At the r2SCAN level, a V(Te)⁰ center in CsTe₂O₆ in Fd-3m, no. 227 (simulation box of 36 atoms) shows an average outward displacement of the defect's nearest neighbors of 0.153 angstrom and a maximum atomic displacement in the host lattice of 0.412 angstrom.

According to HSE06, AuCr4GaS8 in F-43m (remark: not the ground state) has an average DOS within approximately ±0.4 eV of the Fermi level of 0.040 states/eV per atom, a spin polarization near E_F of 34.25 % and a maximum local spin moment of 2.916 μ_B.